Calculations on gaseous MnCp(NH2)⁻ (anion of: amido(cyclopentadienyl)manganese) with ωB97M-V//ωB97X-D3(BJ) yield a multiplicity of the electronic ground state of 5.
With PBEsol ΔSCF on r²SCAN+rVV10 geometries, we obtain for a C atom (in CO; bonded to O, and to 3 Ir of the surface) of the adsorbed product of the step CoCp(CO)2 → Co(C5H5)(CO)* + CO* on Ir(111) (clean surface) (adsorbate coverage of 0.98 per nm²) (remark: not checked against measurements; the product may have lower forms) a ΔEB(C 1s) relative to C bound to O and Co in CoCp(CO)2 gas after adding Φ of the adsorbate-free surface of -1.60 eV.